Relaxed structures from a DFT study of AsH3 adsorbed on a free monolayer of MoS2, with one top S in 16 missing

They can include metastable forms and reference structures, such as a clean host or a free molecule. Learned potentials proposed many of the starting structures, and made any amorphous part.

A slab (AsH3Mo16S31), relaxed in r2SCAN+rVV10 with the first atom held:
51
Lattice="12.6927 0 0 -6.3464 10.9922 0 0 0 20" pbc="T T F"
S 1.587 0.916 5.052
S 6.331 9.178 5.004
S 4.748 0.936 5.101
S 7.914 0.936 5.102
S 11.075 0.916 5.054
S -0.016 3.679 5.078
S 3.167 3.677 5.091
S 6.332 3.678 5.102
S 9.494 3.677 5.092
S -1.605 6.431 5.078
S 1.573 6.431 5.078
S 4.767 6.426 5.053
S 7.894 6.426 5.054
S -3.196 9.2 5.052
S -0.015 9.189 5.091
S 3.165 9.2 5.053
Mo -0.015 1.817 6.609
Mo 3.152 1.839 6.644
Mo 9.51 1.839 6.646
Mo -1.607 4.595 6.635
Mo 1.576 4.595 6.634
Mo 4.751 4.607 6.645
Mo 7.911 4.608 6.646
Mo -3.216 7.363 6.609
Mo -0.016 7.351 6.634
Mo 3.184 7.361 6.609
Mo 6.33 7.401 6.572
Mo -4.822 10.067 6.57
Mo -1.614 10.095 6.644
Mo 1.583 10.095 6.645
Mo 4.792 10.066 6.572
Mo 6.331 1.85 6.661
S 1.527 0.862 8.163
S 4.733 0.927 8.209
S 7.928 0.927 8.21
S 11.137 0.862 8.164
S -0.015 3.659 8.174
S 3.154 3.683 8.198
S 6.33 3.694 8.21
S 9.508 3.684 8.199
S -1.622 6.442 8.174
S 1.59 6.441 8.174
S 4.782 6.504 8.163
S 7.878 6.506 8.165
S -3.273 9.176 8.163
S -0.016 9.174 8.198
S 3.241 9.174 8.164
H 6.027 7.826 10.735
As 6.466 9.277 10.801
H 5.026 9.755 10.78
H 6.485 9.248 12.319

A slab (AsH3Mo16S31), relaxed in r2SCAN+rVV10 with the first atom held:
51
Lattice="12.6927 0 0 -6.3464 10.9922 0 0 0 20" pbc="T T F"
S 1.587 0.916 5.052
S 6.331 9.178 5.003
S 4.748 0.936 5.1
S 7.914 0.937 5.101
S 11.075 0.915 5.054
S -0.015 3.678 5.079
S 3.168 3.677 5.091
S 6.331 3.678 5.102
S 9.495 3.675 5.092
S -1.604 6.43 5.077
S 1.573 6.43 5.077
S 4.768 6.426 5.054
S 7.894 6.425 5.054
S -3.196 9.2 5.052
S -0.016 9.188 5.089
S 3.165 9.2 5.052
Mo -0.014 1.817 6.61
Mo 3.153 1.839 6.644
Mo 9.51 1.838 6.646
Mo -1.606 4.594 6.635
Mo 1.576 4.595 6.634
Mo 4.751 4.609 6.646
Mo 7.911 4.607 6.646
Mo -3.215 7.362 6.608
Mo -0.016 7.351 6.633
Mo 3.184 7.361 6.608
Mo 6.331 7.402 6.572
Mo -4.822 10.067 6.57
Mo -1.614 10.095 6.644
Mo 1.582 10.095 6.643
Mo 4.791 10.065 6.571
Mo 6.331 1.85 6.661
S 1.528 0.862 8.162
S 4.733 0.927 8.208
S 7.928 0.927 8.209
S 11.137 0.859 8.165
S -0.015 3.658 8.175
S 3.154 3.683 8.198
S 6.331 3.694 8.21
S 9.508 3.683 8.199
S -1.621 6.441 8.174
S 1.59 6.441 8.174
S 4.782 6.507 8.166
S 7.88 6.504 8.163
S -3.273 9.175 8.162
S -0.016 9.174 8.196
S 3.237 9.174 8.16
H 4.959 9.238 10.667
As 6.467 9.32 10.812
H 6.587 7.809 10.875
H 6.365 9.428 12.323

A slab (AsH3Mo16S31), relaxed in r2SCAN+rVV10 with the first atom held:
51
Lattice="12.6927 0 0 -6.3464 10.9922 0 0 0 20" pbc="T T F"
S 1.587 0.916 5.052
S 6.332 9.177 5.005
S 4.749 0.935 5.101
S 7.915 0.936 5.101
S 11.076 0.915 5.054
S -0.015 3.678 5.079
S 3.168 3.677 5.091
S 6.331 3.678 5.102
S 9.496 3.675 5.092
S -1.604 6.43 5.079
S 1.574 6.431 5.078
S 4.769 6.426 5.054
S 7.895 6.425 5.054
S -3.196 9.2 5.053
S -0.016 9.188 5.091
S 3.165 9.199 5.053
Mo -0.014 1.817 6.61
Mo 3.153 1.839 6.644
Mo 9.511 1.838 6.646
Mo -1.606 4.594 6.635
Mo 1.576 4.595 6.635
Mo 4.752 4.608 6.646
Mo 7.912 4.606 6.645
Mo -3.215 7.361 6.609
Mo -0.015 7.351 6.634
Mo 3.185 7.361 6.609
Mo 6.331 7.401 6.573
Mo -4.822 10.067 6.572
Mo -1.614 10.094 6.645
Mo 1.582 10.095 6.644
Mo 4.792 10.065 6.571
Mo 6.331 1.849 6.661
S 1.529 0.863 8.163
S 4.734 0.927 8.209
S 7.928 0.927 8.209
S 11.138 0.86 8.165
S -0.014 3.659 8.175
S 3.155 3.683 8.198
S 6.332 3.693 8.21
S 9.509 3.683 8.199
S -1.621 6.441 8.174
S 1.591 6.44 8.174
S 4.784 6.505 8.166
S 7.88 6.502 8.163
S -3.274 9.175 8.165
S -0.016 9.173 8.198
S 3.238 9.175 8.161
H 5.037 8.912 10.584
As 6.481 9.301 10.841
H 6.915 7.847 10.854
H 6.263 9.299 12.344

A slab (AsH3Mo16S31), relaxed in r2SCAN+rVV10 with the first atom held:
51
Lattice="12.6927 0 0 -6.3464 10.9922 0 0 0 20" pbc="T T F"
S 1.587 0.916 5.052
S 6.331 9.177 5.004
S 4.748 0.935 5.101
S 7.914 0.935 5.101
S 11.076 0.916 5.051
S -0.015 3.679 5.078
S 3.167 3.677 5.091
S 6.332 3.677 5.1
S 9.496 3.677 5.09
S -1.604 6.431 5.079
S 1.574 6.431 5.079
S 4.768 6.426 5.053
S 7.895 6.426 5.053
S -3.195 9.2 5.053
S -0.015 9.188 5.092
S 3.166 9.2 5.053
Mo -0.015 1.817 6.609
Mo 3.153 1.839 6.644
Mo 9.51 1.839 6.643
Mo -1.606 4.595 6.634
Mo 1.576 4.595 6.634
Mo 4.752 4.607 6.644
Mo 7.912 4.607 6.644
Mo -3.215 7.362 6.61
Mo -0.015 7.351 6.635
Mo 3.186 7.362 6.609
Mo 6.332 7.401 6.572
Mo -4.822 10.067 6.57
Mo -1.613 10.095 6.645
Mo 1.584 10.095 6.645
Mo 4.792 10.067 6.57
Mo 6.332 1.849 6.66
S 1.527 0.862 8.163
S 4.734 0.928 8.209
S 7.929 0.928 8.208
S 11.135 0.863 8.162
S -0.015 3.659 8.174
S 3.155 3.683 8.197
S 6.332 3.694 8.208
S 9.508 3.683 8.197
S -1.621 6.441 8.175
S 1.591 6.441 8.175
S 4.784 6.502 8.163
S 7.879 6.503 8.163
S -3.273 9.175 8.164
S -0.015 9.174 8.198
S 3.244 9.175 8.164
H 7.431 8.279 10.727
H 5.258 8.192 10.798
As 6.304 9.29 10.818
H 6.353 9.278 12.336

A slab (AsH3Mo16S31), relaxed in r2SCAN+rVV10 with the first atom held:
51
Lattice="12.6927 0 0 -6.3464 10.9922 0 0 0 20" pbc="T T F"
S 1.587 0.916 5.052
S 4.751 0.897 5.086
S 7.921 0.897 5.086
S 11.085 0.917 5.051
S -0.01 3.654 5.098
S 3.171 3.661 5.1
S 6.336 3.655 5.106
S 9.5 3.663 5.1
S -1.612 6.399 5.114
S 1.591 6.399 5.114
S -3.171 9.118 5.076
S -0.009 9.131 5.083
S 3.151 9.118 5.075
S 4.794 6.422 5.177
S 7.878 6.423 5.179
S 6.336 9.11 5.19
Mo -0.01 1.802 6.635
Mo 3.159 1.815 6.639
Mo 6.336 1.81 6.646
Mo 9.512 1.817 6.638
Mo -4.737 10.1 6.592
Mo -1.59 10.052 6.636
Mo 1.571 10.052 6.636
Mo 4.717 10.101 6.59
Mo 4.751 4.546 6.677
Mo 7.921 4.548 6.678
Mo -1.598 4.562 6.658
Mo 1.577 4.562 6.658
Mo -3.19 7.309 6.685
Mo -0.01 7.312 6.658
Mo 3.17 7.308 6.684
Mo 6.335 7.328 6.817
S 1.563 0.884 8.191
S 4.748 0.891 8.191
S 7.925 0.891 8.191
S 11.107 0.886 8.189
S -0.01 3.632 8.201
S 3.149 3.624 8.213
S 6.336 3.616 8.225
S 9.523 3.625 8.213
S -1.586 6.391 8.221
S 1.566 6.391 8.221
S -0.009 9.147 8.203
S -3.193 9.173 8.194
S 3.177 9.172 8.194
S 4.7 6.327 8.26
S 7.971 6.329 8.262
As 6.338 8.771 9.151
H 6.298 10.222 9.53
H 5.221 8.29 10.043
H 7.501 8.358 10.016
